Calculated properties

We ran HSE06 on tetragonal Pb₂Hg₂ZnSe₅ (I4̄m2) and found that its calculated smallest valence-to-conduction band gap at the same k-point is 1.219 eV.